{"compound": "Ru4CuAl5", "space_group": "P4/mmm", "method": "DFT (PBEsol)", "mean atomic volume [Å^3/atom]": 13.1}
{"compound": "MgPb2ZnSe4", "space_group": "P-42m", "method": "DFT (PBEsol)", "mean atomic volume [Å^3/atom]": 30.8}